Computed values

At the HSE06 level, a neutral missing N atom (site 1 of 4) in Al2GaN2As (space group P3m1, no. 156) (supercell size: 48 atoms) shows a N(E) within ~0.4 eV of E_F of 0.103 states/eV per atom.